Simulation summary

crystal, symmetry, case, theory, density of states N(E) averaged over approximately E_F ± 0.2 eV [states/eV per atom]
Mo-Co-Al compound Mo₃Co₃Al₂, "R32, rhombohedral", at 4 GPa, SG4, 0.854